DFT results

* VMo4 (R-3m): PET-OMat-S (machine-learned potential) arithmetic mean of the Voigt and Reuss shear moduli 100.1 GPa, aggregate Young's modulus Y (VRH) 263.5 GPa, C11 365.9 GPa, C12 167.4 GPa, C13 183.8 GPa, C33 347.8 GPa
* Sn3Ge2Si (I-4m2): SevenNet-0 (machine-learned potential) arithmetic mean of the Voigt and Reuss shear moduli 15.69 GPa, aggregate Young's modulus Y (VRH) 42.62 GPa, C11 71.97 GPa, C12 38.13 GPa, C13 40.19 GPa, C33 69.07 GPa
* As2 S1 Sb2 Se1 Te4 (P2/m, #10): HSE06+D3(BJ) arithmetic mean of the Voigt and Reuss shear moduli 31.01 GPa, aggregate Young's modulus Y (VRH) 75.81 GPa, Poisson's ratio (Hill) 0.222
* Ca2 O7 V2 (C2/m, #12): DFT-PBEsol arithmetic mean of the Voigt and Reuss shear moduli 30.39 GPa, aggregate Young's modulus Y (VRH) 80.60 GPa, Poisson's ratio (Hill) 0.326, longitudinal acoustic velocity (polycrystalline average) 6.214 km s⁻¹, polycrystalline transverse sound velocity 3.156 km s⁻¹
* Ag1 Ca1 Cu1 La1 (F-43m, #216): PET-OMAD-S (machine-learned potential) arithmetic mean of the Voigt and Reuss shear moduli 19.90 GPa, aggregate Young's modulus Y (VRH) 52.73 GPa, C11 72.43 GPa, C12 39.24 GPa, C44 22.46 GPa, Poisson's ratio (Hill) 0.325
* Au5 Pd3 Pt4 (Cm, #8): PET-OMAD-S (machine-learned potential) arithmetic mean of the Voigt and Reuss shear moduli 45.51 GPa, aggregate Young's modulus Y (VRH) 127.2 GPa, max. Γ phonon freq. (computed cell) 201.7 cm⁻¹, mixing enthalpy with respect to P-3m1 PtPd2 and P-3m1 PtAu2 -31.72 meV/atom, Poisson's ratio (Hill) 0.398, longitudinal acoustic velocity (polycrystalline average) 3.811 km s⁻¹
* Al4 As1 Sb3 (Pmm2, #25): DFT-PBEsol arithmetic mean of the Voigt and Reuss shear moduli 31.08 GPa, aggregate Young's modulus Y (VRH) 78.98 GPa, max. Γ phonon freq. (computed cell) 346.6 cm⁻¹, Poisson's ratio (Hill) 0.271, hardness (Vickers, empirical estimate) 4.692 GPa, longitudinal acoustic velocity (polycrystalline average) 4.886 km s⁻¹
* Cs2KLa3Se6 (C2/m): PET-MAD-S 1.6 (machine-learned potential) arithmetic mean of the Voigt and Reuss shear moduli 23.74 GPa, aggregate Young's modulus Y (VRH) 58.00 GPa, max. Γ phonon freq. (computed cell) 167.6 cm⁻¹, Poisson's ratio (Hill) 0.221, longitudinal acoustic velocity (polycrystalline average) 3.751 km s⁻¹, polycrystalline transverse sound velocity 2.244 km s⁻¹
* Cd1 S3 Te2 Zn4 (R3m, #160): PET-OMAD-S (machine-learned potential) arithmetic mean of the Voigt and Reuss shear moduli 21.60 GPa, aggregate Young's modulus Y (VRH) 57.70 GPa, C11 89.54 GPa, C12 44.76 GPa, C13 36.75 GPa, C33 112.0 GPa
* Ag1 Ca2 In1 (P4/mmm, #123): PET-MAD-S 1.6 (machine-learned potential) arithmetic mean of the Voigt and Reuss shear moduli 21.33 GPa, aggregate Young's modulus Y (VRH) 54.31 GPa, C11 58.65 GPa, C12 24.29 GPa, C13 34.38 GPa, C33 56.43 GPa
* Al1 O6 Sr2 V1 (Fm-3m, #225): PET-MAD-S 1.6 (machine-learned potential) arithmetic mean of the Voigt and Reuss shear moduli 126.7 GPa, aggregate Young's modulus Y (VRH) 309.2 GPa, Poisson's ratio (Hill) 0.220, longitudinal acoustic velocity (polycrystalline average) 8.159 km s⁻¹, polycrystalline transverse sound velocity 4.887 km s⁻¹, Debye characteristic temperature from elastic data 725.3 K
* OsPSb (Pmn21): PET-OMat-S+D3(BJ) (machine-learned potential) arithmetic mean of the Voigt and Reuss shear moduli 115.4 GPa, aggregate Young's modulus Y (VRH) 282.2 GPa, Poisson's ratio (Hill) 0.223, longitudinal acoustic velocity (polycrystalline average) 5.503 km s⁻¹, polycrystalline transverse sound velocity 3.288 km s⁻¹, Debye characteristic temperature from elastic data 415.1 K